First-principles data

r2SCAN meta-GGA run on cubic BP, interstitial molybdenum atom (Mo(i)), neutral finished: dNN(Mo–B) = 2.09 Å, Mo–B distance (2nd to 4th nearest B atoms) = 2.13 Å, Mo–P distance to the 3 nearest P neighbors = 2.42 Å, Mo–P distance (4th to 6th nearest P atoms) = 2.44 Å
r²SCAN on r²SCAN+rVV10 geometries run on non-crystalline SiOCN with 11 atom % H (represented by Si40O40N18C10H14), reaction Si-N + HBr → Si-Br + H-N of one molecule with one Si-N bond, mean over 3 typical bonds (remark: barely checked against measurements; the glass is a bond-switching model; probably about 0.2 eV too low, to judge by coupled cluster on molecules; many such bonds gave no path; at some sites the attacked bond doesn't fully break) finished: ETS (vs. free gas + empty glass) = 2.03 eV, reaction barrier measured from the molecule's most stable state beside the bond = 2.22 eV
HSE06 hybrid DFT run on defect complex of an oxygen vacancy and an added hydrogen atom near the a-La2O3/a-SiO2 heterointerface, 6.1 Å into the amorphous La2O3 from interface 1 (remark: one site in one model; shallow levels aren't counted; the passivant doesn't stay bonded at the defect; includes a wider rearrangement of the stack; its depth differs with its charge) finished: stable charge state at the VBM of amorphous La2O3 = 3 e, equilibrium defect charge in the n-type limit, EF = EC of amorphous La2O3 = 1 e
r²SCAN+rVV10 on rev-vdW-DF2 geometries run on unfunctionalized RuAl(110), ordered monolayer of the phosphonic acid C6H2F5O3P (R-PO(OH)2 → RPO3H* + ½ H2, R = pentafluorophenyl), 3.99 molecules per nm², 2 per cell (remark: this kind of calculation missed its lab check; r2SCAN+rVV10's magnetism here may be an artefact; such changes were mostly too negative) finished: coating-induced work function change = -0.49 eV
PBEsol on HSE06 geometries run on Ge(001)–GeO2 interface, mean line of the regular Ge atoms inside the amorphous GeO2 in a stack (remark: one small model of the interface) finished: σ of the initial-state Ge 2p core-level shifts over atoms = 0.16 eV
optB88-vdW//rev-vdW-DF2 run on Rh(acac)3(ads) → Rh(CH3C(O)CHC(CH2)O)(acac)2(ads) + H(ads) on CO-precovered Rh(211) (5.6 CO/nm²), 1.78 nm² cell, acac: acetylacetonate (remark: the same calculation in rev-vdW-DF2 missed its lab check on clean surfaces' barriers) finished: activation barrier relative to the adsorbed reactant = 0.61 eV, ΔΔE_TS (covered − clean, each vs. gas phase) = 0.34 eV
RPBE run on adsorbed Ag monomer at a type-B step (triangular microfacet) on Pt(111) (remark: the program warned about an electronic state) finished: energy at the lower step edge relative to the terrace = -0.343 eV
r²SCAN + T-matrix and Boltzmann transport run on GaInZnO4 (R3m), iron substituting for indium (Fe(In)), ordered model, charge +1, 4 unpaired electrons, no free-carrier scattering, 1e20 defects/cm³ (remark: this method missed its lab check on dopants that give free carriers; leaves out scattering by the defect's spin or reorientation; the change in the bonds probably reaches beyond the atoms calculated; the real, disordered material conducts heat much less well) finished: avg. phonon-defect scattering rate (ΔM only, f = 0.5 THz) = 0.0041 ns⁻¹, avg. phonon-defect scattering rate (ΔM only, f = 1 THz) = 0.063 ns⁻¹, avg. phonon-defect scattering rate (ΔM only, f = 1.5 THz) = 0.33 ns⁻¹, avg. phonon-defect scattering rate (ΔM only, f = 2 THz) = 0.74 ns⁻¹, avg. phonon-defect scattering rate (ΔM only, f = 3 THz) = 12 ns⁻¹, avg. phonon-defect scattering rate (ΔM only, f = 4 THz) = 14 ns⁻¹
PBEsol on rescaled r²SCAN geometries run on TaSi2 (P6_222), N bound to the Si vacancy, N next to 1 Si and 2 Ta, including the vacancy's formation, N taken from N2 gas, removed Si referred to the pure element (remark: not checked against measurements) finished: E_sol (no ZPE) = 2.62 eV, E_sol incl. r2SCAN ZPE = 2.64 eV
DFT (PBEsol) run on lone cobalt adatom on a pseudomorphic Ni monolayer film on Cu(111) (remark: the added element's arrangement is assumed) finished: shortest interatomic distance to Ni at the equilibrium adsorption site (lowest in energy) = 2.19 Å, height h at the preferred adsorption site, above the top atom of the clean surface = 1.53 Å, Bader charge q in the most favorable site = 0.20 e, abs(μ_spin) on the adatom (Hirshfeld, lowest site) = 2.18 Bohr magnetons, energy of the hcp hollow relative to the fcc hollow = -0.083 eV
r2SCAN meta-GGA run on non-crystalline In–Ga–Zn oxide with [In]:[Ga]:[Zn] = 3:2:1, In atom (neighbours O at 2.14, 2.14, 2.15, 2.18 and 2.22 Å; nearest metal Ga at 3.03 Å; 2.02 Å from the defect) at an O vacancy (charge +2; the missing O was bonded to 3 In; nearest metals In at 2.0 Å, In at 2.3 Å, In at 2.4 Å, Ga at 3.1 Å and Ga at 3.4 Å) (remark: not checked against measurements; a learned potential made the glass; without the cell's charged background, about 0.2 eV higher per unit of positive charge; with the core hole its sign may differ) finished: initial-state In 1s binding energy relative to the average for indium in the defect-free film = 0.86 eV, initial-state In 1s core-level binding energy shift relative to the same atom in the defect-free structure = 0.56 eV
PBEsol ΔSCF on r²SCAN+rVV10 geometries run on anatase TiO2(001) hydroxylated to 4.7 terminal OH groups/nm², surface Ti atom (bonded to 5 O, and to O of the adsorbate; 1.6 Å below the adsorbate-free surface's top heavy atom; Ti-O 1.85 to 2.04 Å, Ti-adsorbate O 2.01 Å) beside the adsorbed product of the step OH* + MeSO3H → O3SMe* + H2O, coverage 0.78 per nm² (remark: its lab check passed, but had no case like this; the real surface's full reconstruction is left out; the product may have lower forms; less sure for a transition metal in a compound) finished: Ti 2p3/2 core-level shift with respect to the substrate line = 0.13 eV
ωB97M-V/SMD//B3LYP-D4 run on water-induced In–O bond scission in aqueous InCl2(H2O)-OIn(OH)2(H2O) (a molecular model of In2O3), 3 further explicit waters, in pure water, hydrolysis (remark: this method missed its lab check; the change with temperature is unreliable; the metal has fewer neighbors than in many solids, so may react far more easily than its film; the metal may hold too few waters; ωB97M-V's barriers on metals are below measured ones; forms with a further bridge, which can be much lower, were left out) finished: Gibbs energy of activation at 80 °C taken as the largest increase from the reactants or any preceding minimum = 37.5 kJ/mol, per-bond log10 TST rate (rate in s⁻¹) in water alone at T = 80 °C = 7.3, Gibbs energy of activation at 160 °C taken as the largest increase from the reactants or any preceding minimum = 37.0 kJ/mol, per-bond log10 TST rate (rate in s⁻¹) in water alone at T = 160 °C = 8.5
DD-PBE0 on HSE06 geometries run on diamond cubic Si, complex formed by antimony on a lattice site and gold on a lattice site (Sb(Si)–Au(Si)), charge 0, spin 1, about C3v symmetry, nucleus: Sb with 3 Si at 2.52 to 2.53 Å and 1 Au at 2.62 Å, part of the defect, 2.62 Å from the atom with the most spin (remark: the ground state is unsure) finished: e²qQ/h for ¹²¹Sb = 271 MHz, spin-up minus spin-down electron count in the atom's Voronoi cell = 0.015 electrons
r2SCAN meta-GGA run on amorphous Ga2O3, Ga atom (bonded to 5 O; 3.51 Å from the defect) at interstitial H (charge +1; as a hydroxyl; nearest metals Ga at 2.4 Å, Ga at 2.5 Å, Ga at 2.7 Å, Ga at 3.0 Å and Ga at 3.5 Å) (remark: not checked against measurements; a learned potential made the glass; includes a lasting rearrangement of the glass; without the cell's charged background, about 0.2 eV higher per unit of positive charge; with the core hole its sign may differ) finished: initial-state Ga 1s binding energy relative to the average for gallium in the defect-free film = -0.06 eV, initial-state Ga 1s core-level binding energy shift relative to the same atom in the defect-free structure = -0.03 eV
r²SCAN with a full core hole run on amorphous In-Ga oxide (In:Ga = 3:1), O atom (neighbours In at 2.03 Å (which has 4 O), In at 2.11 Å (5 O), In at 2.13 Å (6 O); 3.08 Å from the defect) at an O vacancy (charge +2; the missing O was bonded to 2 In and 1 Ga; nearest metals Ga at 2.0 Å, In at 2.5 Å, In at 3.0 Å, In at 3.2 Å and Ga at 3.4 Å) (remark: such values missed their lab check; a learned potential made the glass; includes a lasting rearrangement of the glass) finished: defect-induced shift of the same atom's O K-edge onset = -0.77 eV, O K-edge XAS centroid shift vs. the same atom in the defect-free structure = 0.06 eV
rev-vdW-DF2 run on bare rutile SnO2(110), ordered monolayer of C6H6O (R-OH → RO* + H*, R = phenyl, H* on a surface anion), 3.11 molecules per nm², 2 per cell (remark: this kind of calculation missed its lab check; sensitive to the slab's thickness; such tilts were far too large) finished: average cant angle of the tails, measured from the surface normal = 43.5 deg
PBEsol ΔSCF on r²SCAN+rVV10 geometries run on bare Co(0001) slab, surface Co atom (bonded to 9 Co, and to Cl of the adsorbate; 0.1 Å above the adsorbate-free surface's top heavy atom; one of 10 alike) beside reacted GeCl4 (split into Ge (on Co) and 4 × Cl (on Co)), coverage 1.19 per nm² (remark: its lab check passed, but had no case like this; other products may be lower; about the mean of a spin-split line) finished: Co 2p3/2 core-level shift with respect to the substrate line = -0.17 eV
r2SCAN meta-GGA run on substitutional C on the Si site near the Si(001) surface covered with Si4O5N2, 1.5 Å into the amorphous Si4O5N2 from interface 2, at a site bonded to 1 N + 3 O, Fermi level at the VBM of Si, against graphite and Si (remark: one site in one model; not checked against measurements) finished: E^f (q = 0) = 6.66 eV
HSE06 on r²SCAN+rVV10 geometries run on monoclinic P21/c Hf0.5Zr0.5O2 with 12.5% cation-site Tm doping and 3.12% of O sites vacant for charge compensation, stress-free, one quasi-random Hf14Zr14Tm4O62 cell (remark: not checked against measurements; 4f levels left out) finished: calculated E_gap (counting any defect levels) = 5.13 eV
HSE06 hybrid DFT run on Al7ScN8 (Cm), interstitial argon atom (Ar(i)), an ordered alloy, with the pure elements as reservoirs (remark: a lower state may be missing; not converged with the cell's size; not checked against measurements) finished: ΔHf (EF = E_VBM + Eg/2) = 8.97 eV, most stable charge state with the Fermi level at midgap = 0.00 e, ΔEf(q = 0) with the Fermi energy at the VBM = 8.97 eV
HSE06 hybrid DFT run on near-interface C_O plus H in an a-HfO2/a-InGa3Zn2O8 stack, 6.8 Å into the amorphous InGa3Zn2O8 from interface 2 (remark: one site in one model) finished: net spin polarization N↑ − N↓ in charge state 0 = 1 Bohr magnetons, largest Hirshfeld-projected spin on any one atom, an C atom, charge state 0 = 0.63 Bohr magnetons
LAK on r²SCAN geometries run on InAlP2 (space group P-4m2) with 12.5% of the In atoms replaced by Be (1.4×10²¹ cm⁻³), ordered alloy, periodic array of neutral dopants, at the undoped r2SCAN lattice, no spin-orbit coupling (remark: not checked against measurements) finished: rigid-band EV − EF of the undoped host at the same hole density = 0.282 eV, electronic density of states at EF from the undoped band structure, held rigid with the same number of valence band holes = 9.7e+21 per eV per cm³
r2SCAN meta-GGA run on amorphous In-Ga oxide (In:Ga = 1:2), O atom (bonded to 2 In and 2 Ga at 1.88 to 2.31 Å), defect-free, quenched sample 3 (remark: such values missed their lab check; a learned potential made the glass) finished: C_Q(¹⁷O) = 2.89 MHz, quadrupole asymmetry parameter η = 0.47
LAK with a full core hole on r²SCAN geometries run on indium zinc oxide (amorphous, 1 In per 3 Zn), O atom (neighbours Zn at 1.95 Å (which has 4 O), Zn at 2.14 Å (5 O), In at 2.24 Å (5 O), In at 2.27 Å (6 O)), defect-free, quenched sample 6, 1 eV broadening, energy scale calibrated to ZnO's measured peak (remark: not checked against measurements; a learned potential made the glass) finished: σ_peak (O K-edge absorption, 1st of 4 peaks) = 0.89 Mb, O K-edge XAS intensity at the top of peak 2 of 4 (as a cross section) = 0.93 Mb, O K-edge NEXAFS cross section at the 3rd of 4 maxima = 0.82 Mb, cross section at the 4th of 4 maxima in the O K-edge XANES = 0.45 Mb
r²SCAN on HSE06 geometries run on wurtzite AlN (P63mc), Ca on Al's site next to Ge on Al's site, charge +1, spin 1/2, about C1 symmetry, nucleus: N with 4 Al at 1.86 to 1.91 Å, 2.78 Å from the atom with the most spin finished: quadrupolar coupling constant CQ for nitrogen-14 = -0.11 MHz, spin-up minus spin-down electron count in the atom's Voronoi cell = 0.060 electrons
PBEsol ΔSCF on r²SCAN+rVV10 geometries run on bare Ru(0001), Cl atom (bonded to Nb) of intact adsorbed NbCl5, coverage 0.99 per nm² (remark: not checked against measurements; a charge-transfer final state, so the main line may lie higher) finished: ΔEB(Cl 2p3/2) + Φ(adsorbate-free surface), relative to the average over 5 Cl bonded to Nb in gaseous NbCl5 = -3.11 eV
PBEsol ΔSCF on r²SCAN+rVV10 geometries run on hydroxyl-terminated wurtzite ZnO(0001) with bridging OH at a surface density of 5.6 nm⁻², C atom (in C6H16NSi; bonded to H, N and 2 C; one of 2 alike) of reacted SiH3(NiPr2) (split into C6H16NSi (on O) and H (on Zn)), coverage 0.92 per nm² (remark: not checked against measurements; the slab has an unscreened polarization field; other products may be lower) finished: core-level C 1s binding-energy shift (relative to C bonded to H, N and 2 C in gaseous SiH3(NiPr2)) = -1.94 eV
r2SCAN meta-GGA run on non-crystalline In–Ga–Zn oxide with [In]:[Ga]:[Zn] = 1:4:1, O atom (of a hydroxyl; neighbours In at 2.08 Å (which has 5 O), Ga at 2.13 Å (5 O), In at 2.36 Å (6 O); H at 0.965 Å; 0.97 Å from the defect) at interstitial H (charge -1; as a hydroxyl; nearest metals Ga at 2.5 Å, Ga at 2.7 Å, In at 2.7 Å, In at 2.7 Å and Zn at 2.8 Å) (remark: not checked against measurements; a learned potential made the glass; metals trap two of the electrons, and in HSE06 such forms are almost never as stable as charge +1; includes a lasting rearrangement of the glass; without the cell's charged background, about 0.2 eV higher per unit of positive charge; with the core hole its sign may differ) finished: initial-state O 1s binding energy relative to the average for oxygen in the defect-free film = 0.77 eV, initial-state O 1s core-level binding energy shift relative to the same atom in the defect-free structure = 0.47 eV
PBE0-D4//rev-vdW-DF2 run on solid Fe(C5H4Br)2 (C5H4Br has SMILES Brc1ccc[cH-]1), molecular crystal, space group P21, 2 formula units per primitive cell (remark: the same calculation in rev-vdW-DF2 missed its lab check on differences between like compounds) finished: E_sub (no ZPE or thermal corrections) = 91.5 kJ/mol, ΔH_sub(298 K) = 87.1 kJ/mol, D4 dispersion correction to the static sublimation energy = 98.7 kJ/mol
HSE06 on r²SCAN geometries run on indium gallium oxide (amorphous, 2 In per 1 Ga), In atom (bonded to 6 O at 2.14 to 2.35 Å), defect-free, quenched sample 8 (remark: such values missed their lab check, which had only other elements; a learned potential made the glass; the sign means little, as η is near 1) finished: QCC C_Q for In-115 = 185 MHz
r2SCAN meta-GGA run on amorphous W50Si20N30 (remark: not checked against measurements; a learned potential made the glass; so fast a quench may leave fewer than a real film has) finished: mean number of N neighbors of a Si atom (within 2.2 Å) = 0.6